Within r²SCAN+rVV10, C32H28CuN4O8 in #2 is found to have an energy above the convex hull of 224 meV per atom, an E_coh per atom of 5.12 eV/atom and a mass per unit volume of 1.63 g/cm^3.